* alpha-cristobalite SiO₂ (101) surface carrying 4.9 × 10¹⁴ single silanols/cm², band of the rock of CH3 bonded to C (the 3rd highest in wavenumber of 5 such; one mode per cell) at the reacting site after the step O-HfCl3* + tBuOH → O-HfCl2(OtBu)* + HCl (earlier: HfCl4 binds at O-H and loses Cl as HCl), 1.6 nm² cell: PBEsol (remark: not checked against measurements; the product may have lower forms; rough, from few k-points) IIR per cell (in-plane, x + y) 2.0 km/mol